Simulation summary

| compound | space group | system | expt. | theory | remark | result |
|---|---|---|---|---|---|---|
| TiS2 | P-3m1 | +2.25% strain along the [11-20] axis, no transverse cell relaxation | - | PBE+D3(BJ) | - | mean nearest-neighbour distance 2.406 Å; shortest S–neighbor distance in the first coordination shell 2.406 Å; distance from sulfur to the furthest atom in its first coordination sphere 2.423 Å |
| InYAlN3 | P21 | - | - | DFT-PBEsol | - | ρ_calc 5.345 g/cm³; mean nearest-neighbour distance 1.997 Å; cell length a 6.045 Å; unit cell dimension b 5.329 Å; unit-cell parameter c 6.055 Å; lattice angle β of the conventional cell 119.7 degrees |
| Hf3Ge3N8 | C2 | - | - | DFT-PBE | - | average volume per atom 12.8 Å³/atom |
| Ti3SnO8 | C2/m | +2.4% biaxial strain in the (001) plane | - | GFN1-xTB (tight binding) | - | average volume per atom 9.4 Å³/atom |
| GeSe | F-43m | - | GeSe (Pnma): formation enthalpy = -50.3 kJ/mol, or -0.26066 eV/atom (298.15 K) | DFT (LDA) | doubtful: it includes the strain energy of another functional's geometry | E_f 0.14 eV per atom |
| Sc2ZnO4 | Fd-3m | - | - | DFT (LDA) | - | direction-averaged hole mass mh (harmonic mean) 0.928 m_0 |
| MnO | R-3m | (0001) biaxial strain, ε = -0.5% | - | DFT-PBEsol | - | electron band mass 0.32 m_0 |
| Ti4InAlN2 | P-6m2 | (11-20) plane strained biaxially by +2.4%, remaining dimensions unchanged | - | DFT-PBEsol | - | mean nearest-neighbour distance 2.300 Å; shortest Al–neighbor distance in the first coordination shell 2.889 Å; distance from aluminum to the furthest atom in its first coordination sphere 3.064 Å |
| ordered Sc0.5In0.5N | P4/mmm | - | - | SevenNet-l3i5+D3(BJ) (machine-learned potential) | - | Voigt–Reuss–Hill shear modulus 102.8 GPa; E_Hill 261.1 GPa; elastic constant C11 341.7 GPa; elastic constant C12 123.0 GPa; elastic constant C13 116.1 GPa; elastic constant C33 308.1 GPa |
| Cs3Cr2O2F7 | C2/c | - | - | DFT-r2SCAN | - | total magnetic moment per atom 0.29 Bohr magnetons per atom |
| rock-salt HfN | Fm-3m | +2.25% biaxial strain in the (001) plane | - | PBE+rVV10L | - | lowest optical phonon frequency at Γ (imaginary shown as negative) 432.1 cm-1 |
| Ti3Zn | Pmm2 | (001) biaxial strain, ε = +1.5% | - | DFT-PBE | - | near-Fermi-level density of states (DOS, window half-width ≈ 0.2 eV) 1.119 states/eV per atom; Fermi-surface average of vF 1.391 10⁵ m/s; energy relative to the unstrained structure 3.580 meV per atom; mean biaxial stress (tension positive) 2.751 GPa |